r2SCAN+U, an upper bound gives CaMg₃₀TiO₃₂ in P4/mmm, no. 123 a depth of the polar well of 0.0 meV per atom and a barrier to reversing the polarisation of 0.0 meV per atom. r2SCAN+U, an upper bound gives BaPb₃Fe₂Nb₂O₁₂ in Pmn2₁, no. 31 a depth of the polar well of 7.0 meV per atom and a barrier to reversing the polarisation of 7.0 meV per atom.